Simulation summary

Sc2In2GaN5 (space group C2/m), (100) slab, thickness t = 18.4 Å by r2SCAN => surface energy γ 2.77 J/m2
In2Ga4PAs5 (space group Cm), V_As× (site 3 of 5), 36-atom host supercell by r²SCAN+D3(BJ)-ATM (remark: doubtful) => net spin magnetisation per cell 0.333 μ_B, max. atomic spin moment m_s 0.041 μ_B
CaZnIn (space group P31m), neutral In vacancy (next to 6 Ca and 3 Zn), 27-atom cell, from the pure elements by PBEsol => defect formation energy 0.77 eV
TiPdCuIn (space group F-43m) by PBEsol => cell volume per atom 15.4 Å3/atom
Ba2N2F (space group C2/c) by r²SCAN+SOC (remark: doubtful: it includes the strain energy of another functional's geometry) => formation energy from the elements -1.71 eV atom⁻¹
CsNaTiO3 (space group Cmcm), S_O (6-fold site), 1 out of 18 by r2SCAN (remark: doubtful: it relaxed to a cell whose proportions differ from the given one's by over 8%) => energy of substitution 2.91 eV
Fe7Ni (space group R-3m), neutral Fe vacancy (site 2 of 4), 32-atom cell by r2SCAN => mean outward relaxation of the nearest neighbours around the defect -0.094 angstrom, largest atomic shift in the host crystal 0.107 angstrom
AgNi2Pd2Sn (space group Imm2) by GAM => electronic DOS in a window of about ±0.4 eV centered on the Fermi energy 1.073 states/eV per atom
Mg2ZnS2Se (space group Cmc21) by HSE06 => cell volume per atom 22.9 Å3/atom
ZrTiSiGe (space group Pm), (010) slab, thickness t = 9.2 Å by HSE06 => calculated band gap 0.00 eV
Pt3Ni5 (space group P4/mmm), (110) surface, 9.4 Å film by PBEsol => vacuum work function 5.35 eV
PdAu6 (space group P4/mmm), neutral Pd interstitial, 28-atom cell by r2SCAN => electronic DOS in a window of about ±0.4 eV centered on the Fermi energy 0.292 states/eV per atom
MgBi2O6 (space group P42/mnm), Fe_Bi, 1 out of 8 by r2SCAN => unit cell dimension a 4.804 angstrom, cell length c 9.608 angstrom, ⟨d⟩ from the doped site to its 6 NNs 1.891 angstrom, volumetric strain based on volume per atom -3.130 %
SrRuIrGa2 (space group I-4m2), (100) slab, thickness t = 8.5 Å by r²SCAN+SOC => electronic DOS in a window of about ±0.2 eV centered on the Fermi energy 0.700 states/eV per atom
SrAuBi (space group P63/mmc), V_Au×, 24-atom cell, μ_i = μ_i(pure element) by PBEsol+D3 (remark: doubtful: it includes the strain energy of another functional's geometry) => defect formation energy 0.82 eV
Rb2TcCl6 (space group Fm-3m), V_Tc×, 36-atom host supercell by r2SCAN => mean outward relaxation of the nearest neighbours around the defect 0.127 angstrom, largest atomic shift in the host crystal 0.721 angstrom
ZrSnSe4 (space group P2/c), two-dimensional crystal, layer count 2 by vdW-DF2 => cleavage energy E_cl 0.25 J/m2
Sc4SbTeSe2 (space group P2/m) by HSE06 => calculated band gap 0.00 eV
ZrS (space group P4/nmm), (100) slab, thickness t = 12.5 Å by MS1 (remark: doubtful: it includes the strain energy of another functional's geometry) => surface energy γ 1.13 J/m2
GaAl5As6 (space group P-4m2) by DSH => calculated maximum gap around the Fermi energy 2.184 eV, calculated gap between the highest occupied and lowest unoccupied levels 2.184 eV
Nb4CrN5 (space group I4/m), (001) slab, thickness t = 4.3 Å by r2SCAN => surface energy γ 1.27 J/m2
Cu2InAlS4 (space group I-42m) by vdW-DF3-opt1 => harmonic average of the effective mass of holes over crystal directions 0.355 mₑ
Zn2OSe (space group I-42d) by r2SCAN => harmonic average of the effective mass of holes over crystal directions 0.414 mₑ
Ti3Se4 (space group P63/m) by HSE06 => electronic DOS in a window of about ±0.4 eV centered on the Fermi energy 0.346 states/eV per atom